Q: What does r²SCAN+D3(BJ) give for a neutral beryllium-on-silicon antisite in melilite-type Be2Y2SiO7 (48-atom simulation cell, with respect to the elemental phases)?
A: The energy of formation is 6.96 eV.

Q: What does AM05 give for arsenic replacing germanium in Sr2Au4Al3Ge [P-4m2, #115] (1 out of 4) (remark: doubtful: it includes the strain energy of another functional's geometry)?
A: The ΔE_sub is 0.02 eV.

Task: estimate the GGA-PBEsol result for the (001) surface of RbFeS2 [C2/c] (9.5 Å film).
Answer: largest local magnetic moment (spin contribution) 1.997 μ_B

Q: What does WC give for phosphorus replacing sulfur in Cd2OS [I-42d, #122] (12.5% P-doped)?
A: The total spin magnetic moment of the cell is 1.002 μ_B and the largest local magnetic moment (spin contribution) is 0.459 μ_B.

Q: What does GGA-PBEsol give for a neutral native lanthanum interstitial in La9ScSn2 [P4/mmm, #123] (24-atom supercell) (remark: doubtful: the result may have an error that comes from the set-up or the analysis)?
A: The largest displacement of a host atom is 2.172 Å.

Task: estimate the r²SCAN+D3(BJ) result for a two-dimensional (2D) nanosheet of TiSn2S6 [R-3, #148] (number of layers: 1).
Answer: formation energy per atom -0.77 eV atom⁻¹

Task: estimate the N12 result for lutetium replacing titanium in CsCl-type TiCo (1 out of 16).
Answer: DOS near EF (about ±0.4 eV) 1.208 states/eV per atom, spin polarization near the Fermi level 7.94 %, total spin magnetic moment of the cell 10.86 μ_B and largest local magnetic moment (spin contribution) 0.849 μ_B

Task: estimate the HSEsol result for CaCo2Si2 [I4/mmm, #139].
Answer: calculated band gap 0.00 eV

Task: estimate the GGA-PBEsol result for a neutral Nb-on-Ti antisite in TiHf4NbC6 [P3m1] (48-atom cell).
Answer: DOS near EF (about ±0.4 eV) 0.213 states/eV per atom

Q: What does r²SCAN give for a neutral magnesium-on-zirconium antisite (site 2 of 2) in MgZr3 [Pmmn, #59] (32-atom supercell)?
A: The average outward displacement of the defect's nearest neighbors is 0.010 Å and the largest displacement of a host atom is 0.091 Å.

Task: estimate the WC result for Ba2AuN(11-20) surface [R-3m, #166] (10.0-Å-thick slab) (remark: doubtful: it includes the strain energy of another functional's geometry).
Answer: γ_surf 0.73 J/m^2

Q: What does r²SCAN+rVV10 give for Y3BiO4Se2 [Amm2, #38]?
A: The volume per atom is 17.6 Å^3/atom.

Task: estimate the r²SCAN result for YbVO4(110) surface [I41/amd, #141] (4.9-Å-thick slab) (remark: 4f levels left out; 4f moments left out).
Answer: largest local magnetic moment (spin contribution) 0.000 μ_B

Task: estimate the PBEsol+DMFT result for CaLaCo4 [F-43m].
Answer: largest long-lived d-shell local moment in the paramagnetic state 0.643 μ_B and highest instantaneous on-site magnetic moment of the d electrons 1.543 μ_B

Task: estimate the MGGAC result for a neutral native germanium interstitial in BaMg4Ge2Si [P4/mmm, #123] (32-atom supercell).
Answer: DOS near EF (about ±0.4 eV) 0.165 states/eV per atom

Task: estimate the MACE-MPA-0 (machine-learned potential) result for a neutral La-on-Mg antisite (site 2 of 2) in Mg2La [P63/mmc] (36-atom cell, La-rich).
Answer: energy of formation 0.35 eV